DFT-r2SCAN gives CuRhAs (P4/nmm) a net magnetic moment of 0.00 μB per atom.
DFT-r2SCAN predicts that TlMoO6P (Fddd) has a net magnetic moment of 0.00 μB per atom.
r2SCAN+rVV10 gives PtBa (P63/mmc) a net magnetic moment of 0.00 μB per atom.
DFT-r2SCAN predicts that Hg3Na2S4 (Pbca) has a net magnetic moment of 0.00 μB per atom.
DFT-r2SCAN predicts that Rh2KB2H (P4/mmm) has a net magnetic moment of 0.00 μB per atom.
DFT-r2SCAN predicts that PbAgLu (P-62m) has a net magnetic moment of 0.00 μB per atom.
r2SCAN+D4 predicts that ordered MoSe0.5S1.5 (P3m1) has a net magnetic moment of 0.00 μB per atom.
DFT-r2SCAN gives SnNiZr half-Heusler a net magnetic moment of 0.00 μB per atom.
DFT-r2SCAN gives Na3Sc2(PO4)3 (R32) a net magnetic moment of 0.00 μB per atom.
DFT-r2SCAN gives PtYCa2 (P21/c) a net magnetic moment of 0.00 μB per atom.
DFT-r2SCAN predicts that InHf2SbO8 (C2/m) has a net magnetic moment of 0.00 μB per atom.
r2SCAN+rVV10 predicts that SnNa2Te2 (Pnma) has a net magnetic moment of 0.00 μB per atom.
HSE06+D3 gives ordered YOBr0.5Cl0.5 (P4mm) a net magnetic moment of 0.00 μB per atom.
r2SCAN+rVV10 predicts that PdBa2O2Cl2 (I4/mmm) has a net magnetic moment of 0.00 μB per atom.
r2SCAN+rVV10 gives IrB2 (Pmmn) a net magnetic moment of 0.00 μB per atom.
r2SCAN+rVV10 predicts that ZnTlCl3 (P63/mmc) has a net magnetic moment of 0.00 μB per atom.